Calculations on TiMnCoSi in P4$_2$/mmc with r²SCAN yield a net magnetic moment of 0.00 μB per atom.
Calculations on AuIn$_2$ in I4/mcm with r²SCAN yield a net magnetic moment of 0.00 μB per atom.
Calculations on CsCrCl3 in Pbcn with r²SCAN+rVV10 yield a net magnetic moment of 0.00 μB per atom.
With r²SCAN, we obtain for LiMnSe$_2$ in R3m a net magnetic moment of 1.00 μB per atom.
Calculations on MnSiTeO$_6$ in P312 with r²SCAN+U yield a net magnetic moment of 0.00 μB per atom.
Calculations on Sr$_4$Co$_2$O$_7$ in C2/m with r²SCAN+U yield a net magnetic moment of 0.00 μB per atom.
Calculations on Ba2FeSnO6 in P4mm with r²SCAN yield a net magnetic moment of 0.40 μB per atom.
With r²SCAN, we obtain for Mn$_2$ScMoO$_6$ in R3 a net magnetic moment of 0.00 μB per atom.
Calculations on LiMn$_2$As$_2$ in I4/mmm with r²SCAN yield a net magnetic moment of 0.00 μB per atom.
Calculations on LiCaC$_2$N in Pnma with r²SCAN+rVV10 yield a net magnetic moment of 0.00 μB per atom.
Calculations on CeFe8Ni4 in I4/mmm with r²SCAN yield a net magnetic moment of 1.78 μB per atom.
With r²SCAN, we obtain for Mg$_2$PdO$_4$ in Imma a net magnetic moment of 0.00 μB per atom.